Simulation summary

Crystal & Space group & Case & Theory & Remark & Formation energy [eV] \\
\hline
CaLa$_{3}$Se$_{4}$ & Cmmm & neutral Se$_\text{i}$ defect, 32-atom supercell, referenced to the pure elements & DFT-PBEsol & - & 1.00 \\
Nb$_{5}$GaSb$_{2}$ & C2/c & neutral Nb$_\text{Sb}$ defect, 32-atom supercell, referenced to the pure elements & DFT-PBEsol & - & 1.60 \\
CsRhSe$_{2}$ & R3m & neutral V$_\text{Cs}$ defect, 28-atom supercell, referenced to the pure elements & DFT-PBEsol & - & 1.45 \\
Nb5Cr & Cmmm & neutral Cr-on-Nb antisite (site 3 of 3), 24-atom cell, Cr-rich & DFT-HSE06 & doubtful: it includes the strain energy of another functional's geometry & 1.70 \\
Mg$_{2}$Rh & Cmcm & neutral V$_\text{Mg}$ defect (12-fold site), supercell size: 36 atoms, chemical potential limit: Mg-rich & SevenNet-l3i5 (machine-learned potential) & - & 0.50 \\
MgCd5ZnTe7 & R3m & neutral Te vacancy (site 7 of 7), 42-atom cell, from the pure elements & DFT-r2SCAN & - & 2.89 \\
AuGaSe2 & Cc & neutral Au vacancy, 32-atom cell, from the pure elements & DFT-HSE06 & doubtful: it includes the strain energy of another functional's geometry & 1.02 \\
Rh$_{3}$Ni$_{5}$ & I$\bar{4}$m2 & neutral V$_\text{Ni}$ defect (next to 6 Ni and 6 Rh), supercell size: 32 atoms, chemical potential limit: Rh-rich & DFT-PBEsol & - & 1.76 \\
TaW$_{2}$SnS$_{8}$ & Imm2 & neutral Li$_\text{i}$ defect, 24-atom supercell, referenced to the pure elements & r2SCAN+rVV10 & doubtful: the cells may differ in a second way, such as a distortion that only some of them made, so their differences needn't come from the stated change & -1.76 \\
Ti$_{6}$FeGe$_{2}$ & P$\bar{6}$2m & neutral V$_\text{Ti}$ defect (13-fold site), 27-atom supercell, referenced to the pure elements & DFT-HSE06 & doubtful: it includes the strain energy of another functional's geometry & 2.83 \\
ordered Mg$_{0.25}$Cd$_{0.125}$Zn$_{0.625}$O & P3m1 & neutral V$_\text{Zn}$ defect (site 2 of 5), 64-atom supercell, referenced to the pure elements & DFT-PBEsol & - & 5.70 \\
SnGe$_{13}$ & Cm & neutral V$_\text{Ge}$ defect (site 3 of 13), supercell size: 42 atoms, chemical potential limit: Ge-rich & DFT-HSE06 & doubtful: it includes the strain energy of another functional's geometry & 2.67 \\
PtCuZn$_{3}$Sn$_{2}$ & P6$_{3}$/mmc & neutral Zn$_\text{Sn}$ defect, 42-atom supercell, referenced to the pure elements & DFT (LDA) & doubtful: it includes the strain energy of another functional's geometry & 0.43 \\
TiPd3Zn2 & P4/mmm & neutral Ti-on-Zn antisite, 24-atom cell, from the pure elements & MACE-MPA-0 (machine-learned potential) & - & 0.17 \\
SrCaNiZn & R3m & neutral Zn$_\text{Ni}$ defect, 28-atom supercell, referenced to the pure elements & DFT-PBEsol & - & 0.06 \\
Mn$_{2}$Fe$_{5}$Ni$_{3}$ & P2/m & neutral Ni$_\text{Mn}$ defect, 40-atom supercell, referenced to the pure elements & r2SCAN+rVV10 & doubtful: it includes the strain energy of another functional's geometry & -0.55 \\